Calculated properties

- 6-atom Bi nanocluster on the hydroxylated α-Al₂O₃(0001) surface carrying 15.3 bridging OH per nm², lowest-energy geometry found, no chemical reaction with the support: HSE06+D3(BJ)//r²SCAN+rVV10 (remark: the same calculation in r2SCAN+rVV10 missed its lab check) binding energy per atom against isolated adatoms (positive if bound) 1.81 eV, binding energy per atom against free atoms (positive if bound) 2.31 eV, energy to split into adsorbed clusters of 4 and 2 atoms 1.22 eV